Simulation summary

According to PET-MAD-S 1.6 (machine-learned potential), HfW2C2 in R-3m, #166 has a c44 of 172.2 GPa, an isotropic Poisson ratio (VRH) of 0.278, a polycrystalline longitudinal sound velocity of 5.487 km s⁻¹, a polycrystalline transverse sound velocity of 3.041 km s⁻¹ and a Debye temperature (elastic) of 436.8 K. At the PET-OMAD-S (machine-learned potential) level, MgTaNi2 in P4/mmm, #123 shows a c44 of 55.91 GPa, an isotropic Poisson ratio (VRH) of 0.295, a polycrystalline longitudinal sound velocity of 4.300 km s⁻¹, a polycrystalline transverse sound velocity of 2.317 km s⁻¹ and a Debye temperature (elastic) of 315.8 K. At the r²SCAN level, Fe in Fm-3m (at 2.5 GPa) (remark: doubtful) shows a c44 of 276.4 GPa, an isotropic Poisson ratio (VRH) of 0.257, a polycrystalline longitudinal sound velocity of 7.848 km s⁻¹, a polycrystalline transverse sound velocity of 4.491 km s⁻¹ and a Debye temperature (elastic) of 693.0 K. Measurements on Fe (Im-3m) at ambient pressure find a longitudinal speed of sound of 5.9 km/s (isotropic material) and a transverse speed of sound of 3224 m/s (293 K, soft iron). Measurements on Fe (α) at ambient pressure find a Poisson's ratio of 0.29 (298 K, isotropic solid). Measurements on Fe (α, bcc, Im-3m) at ambient pressure find a Debye temperature of 467 K. At the HSE06+D3(BJ) level, VReS3Te in P3m1, #156 shows a c44 of 35.37 GPa and an isotropic Poisson ratio (VRH) of 0.206. At the MACE-MPA-0 (machine-learned potential) level, Rb4ZnP2 in R-3m, #166 shows a c44 of 3.71 GPa, an isotropic Poisson ratio (VRH) of 0.318, a polycrystalline longitudinal sound velocity of 2.894 km s⁻¹, a polycrystalline transverse sound velocity of 1.496 km s⁻¹ and a Debye temperature (elastic) of 147.0 K. According to PET-OMAD-S (machine-learned potential), CdAlAsTe in R3m, #160 has a c44 of 20.17 GPa, an isotropic Poisson ratio (VRH) of 0.308, a polycrystalline longitudinal sound velocity of 4.013 km s⁻¹, a polycrystalline transverse sound velocity of 2.112 km s⁻¹ and a Debye temperature (elastic) of 231.9 K. At the PET-OMat-S (machine-learned potential) level, Mg2ScGe in P4/mmm, #123 shows a c44 of 49.57 GPa, an isotropic Poisson ratio (VRH) of 0.202, a polycrystalline longitudinal sound velocity of 5.799 km s⁻¹, a polycrystalline transverse sound velocity of 3.542 km s⁻¹ and a Debye temperature (elastic) of 430.2 K. According to HSE, CaYPdAg in F-43m, #216 has a c44 of 22.74 GPa, an isotropic Poisson ratio (VRH) of 0.328, a polycrystalline longitudinal sound velocity of 3.877 km s⁻¹, a polycrystalline transverse sound velocity of 1.961 km s⁻¹ and a Debye temperature (elastic) of 229.7 K.